DFT results

BiCuOTe (bismuth copper oxytelluride) in P4/nmm, no. 129, (100)-oriented surface
functional: r2SCAN+rVV10
surface energy: 0.57 J/m2

Fm-3m Al(110) on P42/mnm IrO2(100), fit 2
functional: r2SCAN+rVV10
work of separation: 4.46 J/m²
shortest distance across: 1.75 Å
contact potential: -2.20 eV

Fm-3m Al(100) on C2/c MgGeO3(110)
functional: r2SCAN+rVV10 with HSE06 band edges
remark: this method failed a lab check: a barrier's change between two metals on one substrate
electron barrier: 0.187 eV
hole barrier: 4.40 eV

Mg3P2(110)/Ba2CaWO6(112) junction
functional: r2SCAN+rVV10
work of separation: 1.56 J/m²
shortest distance across: 1.93 Å
interface dipole: 1.05 eV

monolayer MgPSe3 stacked on monolayer SnS
functional: r2SCAN+rVV10 with HSE06 band edges
remark: this method failed a lab check: barrier for holes
hole barrier from the lower sheet into the upper: 1.52 eV

ZrTe(10-10)/TiN(100) junction
functional: r2SCAN+rVV10
work of separation: 0.706 J/m²
shortest distance across: 3.13 Å
contact potential: 1.74 eV

RhSi(110)/LaLuO3(001), coincidence cell 2
functional: r2SCAN+rVV10 with HSE06 band edges
remark: this method failed a lab check: a barrier's change between two metals on one substrate
electron barrier: 2.92 eV
hole barrier: 3.63 eV

SnO2(100) with a RbNdO2(0001) overlayer
functional: r2SCAN+rVV10 with HSE06 band edges
remark: 4f levels left out
valence offset (film less substrate): 2.79 eV
conduction offset (film less substrate): 4.73 eV

Al(100)/HfC(100) junction, coincidence cell 2
functional: r2SCAN+rVV10
work of separation: 2.15 J/m²
shortest distance across: 2.02 Å
contact potential: 0.226 eV

ZrN(100)/IrF3(01-12) junction
functional: r2SCAN+rVV10
remark: this method failed a lab check: work of separation
work of separation: 2.65 J/m²

Cmcm Sr2Ta2O7(010) on P4mm BaTiO3(100), fit 3
functional: r2SCAN+rVV10 with HSE06 band edges
valence offset (film less substrate): -0.823 eV
conduction offset (film less substrate): 0.249 eV

Ag2GeS3(100)/CuGaS2(101) junction
functional: r2SCAN+rVV10
work of separation: 0.488 J/m²
shortest distance across: 2.21 Å
interface dipole: -0.189 eV

GaF3(01-12)/Ca2Ge(001) junction
functional: r2SCAN+rVV10
work of separation: 1.70 J/m²
shortest distance across: 2.17 Å
interface dipole: 3.30 eV

P4/mmm NbIr(100) on Cc Cu2GeSe3(010)
functional: r2SCAN+rVV10
shortest distance across: 2.56 Å
interface dipole: -1.09 eV

Im-3m Mo(100) on I4/mmm Ba2SnO4(001)
functional: r2SCAN+rVV10 with HSE06 band edges
remark: this method failed a lab check: a barrier's change between two metals on one substrate
electron barrier: 0.623 eV
hole barrier: 3.80 eV

In(101)/Zr(0001) junction
functional: r2SCAN+rVV10
work of separation: 2.97 J/m²
shortest distance across: 3.11 Å
contact potential: -0.429 eV